{"compound": "Ta2TiSiC4", "space_group": "P3m1", "method": "TM", "electronic DOS in a window of about ±0.2 eV centered on the Fermi energy [states/eV per atom]": 0.473}
{"compound": "Al2Ga2Lu", "space_group": "I4/mmm", "method": "r²SCAN+D3(BJ)", "electronic DOS in a window of about ±0.2 eV centered on the Fermi energy [states/eV per atom]": 0.374}
{"compound": "BaO2 (barium peroxide)", "space_group": "I41/amd", "method": "PBEsol", "remark": "doubtful", "electronic DOS in a window of about ±0.2 eV centered on the Fermi energy [states/eV per atom]": 1.604}
{"compound": "YFeIn", "space_group": "C2/m", "system": "at 6 GPa", "method": "PBEsol", "electronic DOS in a window of about ±0.2 eV centered on the Fermi energy [states/eV per atom]": 0.727, "spin polarisation near the Fermi level [%]": 21.74, "largest single-site spin moment (m_max) [Bohr magnetons]": 0.534}
{"compound": "Ba2CuF2O2", "space_group": "I4/mmm", "system": "under 8 GPa pressure", "method": "WC", "electronic DOS in a window of about ±0.2 eV centered on the Fermi energy [states/eV per atom]": 0.102}
{"compound": "AgAu3CuSn3", "space_group": "P3m1", "system": "+3% biaxial strain parallel to (10-10)", "method": "vdW-DF2", "electronic DOS in a window of about ±0.2 eV centered on the Fermi energy [states/eV per atom]": 0.355}
{"compound": "Hf2TaNiSi4", "space_group": "Pmm2", "method": "r2SCAN", "electronic DOS in a window of about ±0.2 eV centered on the Fermi energy [states/eV per atom]": 0.476}
{"compound": "AlGd2Rh3", "space_group": "R-3m", "method": "r2SCAN", "electronic DOS in a window of about ±0.2 eV centered on the Fermi energy [states/eV per atom]": 0.419, "spin polarisation near the Fermi level [%]": 12.00, "Hill shear modulus [GPa]": 48.57, "Hill-averaged Young's modulus [GPa]": 130.0, "elastic stiffness constant C11 [GPa]": 225.2, "elastic stiffness constant C12 [GPa]": 67.44}
{"compound": "FeS4Ti2", "space_group": "C2/m", "system": "under 2 GPa pressure", "method": "optB88-vdW", "electronic DOS in a window of about ±0.2 eV centered on the Fermi energy [states/eV per atom]": 0.543}
{"compound": "AgZn5", "space_group": "Cmmm", "system": "-1.5% [010] uniaxial strain", "method": "rev-vdW-DF2", "electronic DOS in a window of about ±0.2 eV centered on the Fermi energy [states/eV per atom]": 0.307}
{"compound": "Al3CoNi2", "space_group": "P4/mmm", "system": "constrained to the CoNi2Ga3 lattice", "method": "LDA", "electronic DOS in a window of about ±0.2 eV centered on the Fermi energy [states/eV per atom]": 0.460}
{"compound": "Al3Ru7", "space_group": "C2/m", "system": "under 4 GPa pressure", "method": "r2SCAN", "electronic DOS in a window of about ±0.2 eV centered on the Fermi energy [states/eV per atom]": 0.700}